First-principles data

gaseous GaMe2(NMe3), name: dimethyl(trimethylamine)gallium | ωB97M-V//ωB97X-D3(BJ) | cation energy change on optimisation from the neutral molecule's geometry: -1.15 eV
bare TiN(100), bis(ethylcyclopentadienyl)ruthenium adsorbed on a full inhibitor layer of dichlorodimethylsilane (bound by SiMe2Cl2 → SiC2H6Cl* + Cl*; 1.7 per nm²), less one molecule per cell,, 1.78 nm² cell | rev-vdW-DF2//r2SCAN+rVV10 (remark: not checked against measurements) | molecular adsorption energy (negative if bound): -1.20 eV
B on the Si site at the (103)[010] symmetric tilt grain boundary in C11b MoSi₂, one solute per 0.99 nm² of boundary area | DFT (r2SCAN) (remark: not checked against measurements) | Rice-Wang change in cleavage work per impurity atom (negative when embrittling), impurity at its minimum-energy site on either cleaved surface: -0.18 eV | change in the Griffith work of interfacial separation due to the solute (most stable site on either fracture surface): -0.03 J m⁻² | fracture-surface segregation energy, lowest over the sites of both surfaces, relative to substitutional solute in bulk MoSi₂ (negative = attractive): -0.61 eV
one chromium atom on an unsupported 1T-phase PtS₂ monolayer with one sulfur vacancy on the upper side | r2SCAN+rVV10 (remark: this method missed its lab check) | ETS (through-sheet penetration, free atom = 0): -1.21 eV | E_f of the penetration transition state (μ_Cr = bulk Cr): 2.54 eV | ETS for penetration vs. adatom on the pristine sheet: 0.70 eV
MgO (space group Fm-3m), Cu on Mg's site, in its lowest form at each charge | hybrid DFT (HSE06) (remark: the supercell may bias an open shell's anisotropy; not checked against measurements) | lowest principal value of the force dipole tensor at defect charge q = 0 (positive when it dilates the crystal): -2.4 eV | intermediate eigenvalue of the elastic dipole tensor in charge state 0 (positive for lattice expansion): 0.1 eV | elastic dipole tensor, max. principal value (q = 0, > 0 for expansion): 3.5 eV
a-SiN:H ([H] = 20 at.%, cell composition Si₄₄N₆₂H₂₆), reaction Si-N + H2 → Si-H + H-N of one molecule with one Si-N bond, one typical bond, r = 1.71 Å, θ(Si–N–Si) = 117°/126° to it, nearest neighbors of attacked Si: 4 N, of leaving N: 3 Si | r2SCAN+rVV10 (remark: this method missed its lab check on reaction energies; the glass is a bond-switching model; the attacked bond doesn't fully break) | reaction energy relative to the gas-phase molecule and the pristine glass (negative = exothermic): 2.00 eV
hydroxylated (1̄11) surface of monoclinic HfO₂ with 2.3 terminal and 2.3 bridging OH groups per nm², Br atom (bonded to Hf, and to Hf of the surface; one of 3 alike) of intact adsorbed HfBr4, surface coverage 0.76 nm⁻² | HSE06 ΔSCF on r2SCAN+rVV10 geometries (remark: its lab check passed, but had no case like this; at best metastable, as a reacted form is lower; a bond of the surface opens) | Br 3d5/2 core-level binding energy (CLBE, from the surface's pre-adsorption vacuum level, aligned to one measured peak): 73.95 eV
InGaZnO₄ quenched into the amorphous state at 270 K ps⁻¹, O atom (bonded to 3 In and 1 Zn; to 2 In, 1 Ga and 1 Zn without the defect; 2.38 Å from the defect) at an O vacancy holding two H (charge +2; as one H on metal and a hydroxyl; the missing O was bonded to 3 Zn; nearest metals Zn at 1.8 Å, Zn at 2.2 Å, Zn at 2.5 Å, Zn at 3.2 Å and In at 3.7 Å) | DFT (r2SCAN) (remark: not checked against measurements; a learned potential made the glass; without the cell's charged background, about 0.2 eV higher per unit of positive charge; with the core hole its sign may differ) | initial-state ΔBE(O 1s) vs. the O mean in the defect-free film: -0.27 eV | defect-induced initial-state shift in the O 1s binding energy of the same atom: -0.09 eV
hexagonal TiP (space group P6₃/mmc), geometry optimized at the r²SCAN level | LAK + Boltzmann transport with a constant mean free path (remark: the same calculation in r2SCAN missed its lab check; the mean Hall coefficient's sign depends on the scattering that is assumed) | weak-field ordinary Hall coefficient at 295 K with the magnetic field along the a axis: -0.195 ×10⁻¹⁰ m³/C | ordinary Hall resistivity per unit field ρH/B at 295 K for weak B along c (negative for electron-like conduction): -2.63 ×10⁻¹⁰ m³/C | ordinary Hall coefficient R0 in the weak-field limit at 295 K, averaged over directions (negative for electron-like carriers): -1.00 ×10⁻¹⁰ m³/C
amorphous InGaZnO_x (In/Ga/Zn molar ratio 5/1/6), O atom (bonded to 2 In and 3 Zn; to 2 In and 2 Zn without the defect; 3.98 Å from the defect) at an O vacancy holding two H (charge +2; as one H on metal and a hydroxyl; the missing O was bonded to 1 In and 3 Zn; nearest metals Zn at 1.8 Å, In at 2.0 Å, Zn at 2.4 Å, Zn at 2.4 Å and In at 3.6 Å) | DFT (r2SCAN) (remark: such values missed their lab check; a learned potential made the glass; includes a lasting rearrangement of the glass) | nuclear quadrupole coupling constant C_Q of ¹⁷O: -2.88 MHz | asymmetry parameter η of the electric field gradient tensor: 0.88
TMA adsorbed on H-terminated Ge(110) with one H per outermost Ge atom, molecularly adsorbed at 0.74 per nm² | ωB97M-V//r2SCAN+rVV10 (remark: not checked against measurements) | adsorption energy with respect to half a free trimethylaluminium dimer: -0.02 eV
β-Si3N4(10-10) with 4.5 NH2 and 4.5 NH per nm², N atom (in C6H18HfN3; bonded to 2 C and Hf; one of 3 alike) of the adsorbed product of the step N-H* + Hf(NMe2)4 → N-Hf(NMe2)3* + HNMe2, coverage 0.76 per nm² | r2SCAN on r2SCAN+rVV10 geometries (remark: the product may have lower forms) | ground-state QTAIM charge of N: -1.30 e | q_Bader(N) with the core hole (hole charge included): -1.20 e | number of electrons gained by the adsorbate on core-hole formation from Bader analysis, which overestimates the charge transfer: 0.14 | spread of the N 1s initial-state shifts across like atoms (highest minus lowest): 0.30 eV
the gas-phase dissociation RuCl2(NH2)⁺ → RuCl2⁺ + NH2 | ωB97M-V//ωB97X-D3(BJ) (remark: not checked against measurements) | reaction energy for dissociation at 0 K: 3.20 eV
polar orthorhombic (Pca21) HfO2 with Ti on 18.8% of the cation sites, stress-free, one quasi-random Hf26Ti6O64 cell | HSE06 on r2SCAN+rVV10 geometries (remark: not checked against measurements) | calculated energy band gap (counting any defect levels): 4.35 eV
Sn on In's site with added H near the interface of amorphous Al2O3 on bixbyite In2O3(001), 3.7 Å into the bixbyite In2O3 from interface 1 | HISS (remark: one site in one model; shallow levels aren't counted) | charge state stable throughout the bixbyite In₂O₃ bandgap: 2 e
the reaction RuCl(CO)2* → RuCl(CO)* + CO* on Ru(0001) | harmonic transition-state theory on optB88-vdW//rev-vdW-DF2 (remark: the same calculation in rev-vdW-DF2 missed its lab check on barriers) | log10(kf/s⁻¹) at 200 °C: 11.6 | log10(kf/s⁻¹) at 300 °C: 11.8 | log10(kf/s⁻¹) at 400 °C: 12.0 | log10 of the reverse reaction rate per site in s⁻¹ at unit coverages and 300 °C: 7.3